First-principles data

We ran GAM on RbTl2TaSe4 (I-42m) (remark: without LO-TO splitting) and found that its highest zone-center phonon is 255 cm-1.

We ran PBEsol+SOC on PuOF (P4/nmm) and found that its largest spin moment on one atom is 4.639 μB and its largest orbital moment on one atom, in size is 2.767 μB.

We ran DFT (r2SCAN) on K3SeO4F (I4/mcm) (+0.75% shear deformation between [100] and [001]) (remark: doubtful) and found that its hole mass (harmonic mean over directions) is 3.026 m_e.

We ran DFT (r2SCAN) on Ba2RuPbS6 (P4/mmm) (pressure: 2 GPa) (remark: doubtful) and found that its spin polarisation near the Fermi level is -52.28 %.

We ran hybrid DFT (HSE06) on Rb2HgSnSe4 (I-42m) (in the unit cell of K2HgSnSe4) and found that its electron effective mass is 0.25 m_e.

When AgAuCu3In (P-3m1) (P-3m1 ordering, 0% unlike pairs) is calculated with r2SCAN+D3(BJ)-ATM+SOC, the formation energy is 0.02 eV/atom.

When Y4AsP2Sb (Imma) (Imma ordering, 62% unlike pairs) is calculated with DFT (r2SCAN), the calculated band gap is 0.00 eV.

When Ca4BiSe2Cl (I4/mmm) is calculated with DFT-PBEsol, the calculated smallest direct gap is 1.030 eV.

We ran GW (G0W0 from r2SCAN) on C20H24N4O10 (P-1) (at 1.5 GPa) and found that its calculated band gap is 4.17 eV.

When YSn2 (Cmcm) is calculated with DFT-PBEsol, the density of states within about 0.2 eV of the Fermi level is 0.438 states/eV per atom.

We ran rev-vdW-DF2 on Hf2SnS5Te (P3m1) and found that its volume is 23.5 Å³/atom.

When TaNbO5 (P4/nmm) is calculated with DFT (r2SCAN), the formation energy is -2.98 eV/atom.

When Ba2PbTeO6 (C2/m) is calculated with LAK (remark: doubtful: it includes the strain energy of another functional's geometry), the formation energy is -2.23 eV/atom.

When SnNb2O6 (C2/c) (+4.5% biaxial strain in the (001) plane) is calculated with DFT (r2SCAN), the longest distance from Nb to its first shell of neighbours is 2.257 Å and the strain normal to the (001) plane is -3.010 %.

When In3Ga3PSb5 (Pmm2) is calculated with DFT (r2SCAN), the calculated band gap is 0.00 eV.

When Mn4Pd5 (I4/mmm) (in the unit cell of Mn4Co5) is calculated with HSE03, the density of states within about 0.2 eV of the Fermi level is 0.701 states/eV per atom.

When ZrSnPt3Se10 (P3m1) is calculated with optB88-vdW (remark: doubtful: it includes the strain energy of another functional's geometry), the formation energy is -0.56 eV/atom.

We ran DFT (r2SCAN) on Na6Si2O7 (P2/c) and found that its lattice constant a is 8.326 Å, its lattice constant b is 5.230 Å, its lattice constant c is 10.16 Å, its density is 2.622 g/cm³, its mean distance to the nearest neighbour is 1.872 Å and its β of the conventional cell is 118.8 °.

When C8H18As2O4 (C2/m) (pressure: 2 GPa) is calculated with r2SCAN+D3(BJ), the calculated smallest direct gap is 4.559 eV.

We ran DFT-PBEsol on Ag2ZnSiS4 (Pc) and found that its volume is 20.2 Å³/atom.

When YNbS4 (I41/a) is calculated with hybrid DFT (HSE06), the calculated smallest direct gap is 1.733 eV.

When Ta3Ru3GeSi2 (P-62m) (in the unit cell of Hf3Ru3GeSi2) is calculated with r2SCAN+SOC, the density of states within about 0.2 eV of the Fermi level is 0.933 states/eV per atom.

We ran DFT-PBEsol on Zn2Pd6B (Fm-3m) and found that its volume is 13.8 Å³/atom.

We ran SCAN on fcc Ar (Fm-3m) and found that its electron effective mass is 0.60 m_e. As measured, Ar (Fm-3m) has an electron mass of 0.45 m_e (solid, from Wannier series of CH3I impurity, impurity exciton spectra).